{"compound": "MnCo5Ga4", "space_group": "P4/mmm", "system": "(110) surface", "method": "r2SCAN meta-GGA", "C adsorption energy (r2SCAN) [eV]": 1.256, "ΔE_ads(CH3) at the r²SCAN level [eV]": 0.34, "difference in adsorption energy (C minus CH3) at the r2SCAN level [eV]": 0.92}
{"compound": "Mg3 Mo1 N4", "space_group": "Pmn21", "system": "start: r²SCAN", "method": "GW (G0W0@r2SCAN)", "calculated VBM–CBM gap [eV]": 4.83}
{"compound": "alpha-MnMoO4-type CrVO4", "space_group": "C2/m", "system": "(001) surface, on: anion", "method": "r2SCAN+U", "E_ads(H) on an anion [eV]": -0.46}
{"compound": "(100) Cd12 Mg3 Sr1 Te16 surface", "space_group": "I-43m", "method": "r2SCAN meta-GGA", "surface energy σ [J/m²]": 0.51}
{"compound": "Li6 Mn15 O32", "space_group": "C2/m", "system": "ion: Li, by: vacancy, directions: 1", "method": "a learned potential (on structures that it relaxed and DFT didn't)", "Li vacancy migration barrier along the lowest-energy path (machine-learning potential) [eV]": 0.35}
{"compound": "ErTa3C4", "space_group": "Cmmm", "system": "neutral C vacancy, C-rich", "method": "r2SCAN meta-GGA", "defect formation energy [eV]": 0.56}
{"compound": "Cu1 Hg1 In1 Te3", "space_group": "Cm", "method": "r2SCAN+rVV10", "calculated density [g/cm^3]": 6.72, "decomposition energy ΔEd (compound minus competing phases) [meV/atom]": 4, "E_coh per atom [eV/atom]": 2.78}
{"compound": "Ba3 Zn5", "space_group": "P63/mmc", "method": "r2SCAN+rVV10", "calculated density [g/cm^3]": 5.68, "decomposition energy ΔEd (compound minus competing phases) [meV/atom]": 5, "E_coh per atom [eV/atom]": 2.09, "density of states at the Fermi level [per eV per atom]": 0.67}
{"compound": "Y5Pb3", "space_group": "P63/mcm", "system": "(0001) surface", "method": "r2SCAN meta-GGA", "surface energy σ [J/m²]": 0.97}
{"compound": "Hg15Cd16RhO16Se16", "space_group": "P1", "method": "r2SCAN meta-GGA", "calculated density [g/cm^3]": 7.81, "decomposition energy ΔEd (compound minus competing phases) [meV/atom]": 145, "E_coh per atom [eV/atom]": 2.43, "density of states at the Fermi level [per eV per atom]": 0.07}
{"compound": "BiGa2Se4", "space_group": "P4/nnc", "system": "(111) surface", "method": "r2SCAN meta-GGA", "surface energy σ [J/m²]": 0.33}
{"compound": "O3 Sb1 Sc1", "space_group": "R3m", "method": "HSE06 hybrid DFT", "calculated smallest direct band-gap energy Eg,dir [eV]": 4.69}
{"compound": "(0001) In3 Te4 surface", "space_group": "P-3m1", "method": "r2SCAN+rVV10", "vacuum work function [eV]": 4.11}
{"compound": "Fe3GaN", "space_group": "R-3m", "system": "(10-10) surface", "method": "r2SCAN meta-GGA", "surface energy σ [J/m²]": 1.59}
{"compound": "C3 Ga2 Ta5", "space_group": "R-3m", "method": "r2SCAN meta-GGA", "formation energy per atom [eV/atom]": -0.61}
{"compound": "(02-21) Nb1 Ni15 Si24 surface", "space_group": "P3m1", "system": "spin polarisation off", "method": "r2SCAN meta-GGA", "surface energy σ [J/m²]": 1.58}
{"compound": "Ba7Sr5Mo4N16", "space_group": "P21", "system": "Rh on Mo's site", "method": "the study of a defect (r2SCAN, against HSE06's band edges)", "defect formation energy at mid-gap under the most favorable growth conditions [eV]": 2.23}
{"compound": "beta-LiErO2", "method": "r2SCAN meta-GGA", "formation energy per atom [eV/atom]": -3.23}
{"compound": "Al5 Mn2 Ta1", "space_group": "I4/mmm", "method": "r2SCAN meta-GGA", "mean E_vac for a set of vacancies [eV]": 1.04}
{"compound": "CuAu-ordered Ga0.5Al0.5As", "space_group": "P-4m2", "method": "r2SCAN+rVV10", "Eb (hydrogenic donor) [meV]": 17.4, "orbit radius of a donor electron in the hydrogenic model [Å]": 35.2, "ε_static (point-charge screening)": 11.6}
{"compound": "KAgZrS3", "space_group": "P21/m", "method": "r2SCAN meta-GGA", "calculated VBM–CBM gap [eV]": 1.09}
{"compound": "Ta3Al", "space_group": "Pm-3n", "system": "(110) surface", "method": "r2SCAN+rVV10", "surface energy σ [J/m²]": 2.73}
{"compound": "Ba1 La1 Sn1", "space_group": "I4/mmm", "method": "r2SCAN+rVV10", "surface energy γ of the lowest-energy face in its most stable termination [J/m²]": 0.42}
{"compound": "(105) Ce1 Cu2 Ge2 surface", "space_group": "I4/mmm", "method": "r2SCAN meta-GGA", "surface energy σ [J/m²]": 1.25}
{"compound": "AgCuZnSnTe4", "space_group": "I-4", "system": "neutral Ag vacancy", "method": "r2SCAN+rVV10", "ΔM_tot per vacancy [μ_B]": 0.00}
{"compound": "Mg2 Mn1 O6 W1", "space_group": "R3", "method": "r2SCAN+U+rVV10", "calculated density [g/cm^3]": 5.91, "decomposition energy ΔEd (compound minus competing phases) [meV/atom]": 19}
{"compound": "Be1 Cd1 Te2", "space_group": "I-42d", "method": "r2SCAN+rVV10", "atomic volume [Å³ per atom]": 27.9}
{"compound": "Ag1 Cu8 In7 Mg16 Se32", "space_group": "P1", "method": "r2SCAN+rVV10", "calculated density [g/cm^3]": 4.48, "decomposition energy ΔEd (compound minus competing phases) [meV/atom]": 52, "E_coh per atom [eV/atom]": 3.59, "density of states at the Fermi level [per eV per atom]": 0.28}
{"compound": "(001) Ag5 Al4 surface", "space_group": "Cmcm", "method": "r2SCAN meta-GGA", "vacuum work function [eV]": 4.47}
{"compound": "(110) Cu3 O6 W1 surface", "space_group": "Pa-3", "method": "r2SCAN meta-GGA", "surface energy σ [J/m²]": 0.67}
{"compound": "Ba3 Cd1 Nb2 O9", "space_group": "P-3m1", "method": "a fit to the RPA's screening (on r2SCAN's bands)", "inverse screening length μ [Å⁻¹]": 1.41}
{"compound": "K6OTe2", "space_group": "Fm-3m", "method": "r2SCAN+rVV10", "calculated density [g/cm^3]": 2.85, "decomposition energy ΔEd (compound minus competing phases) [meV/atom]": 22, "E_coh per atom [eV/atom]": 2.70}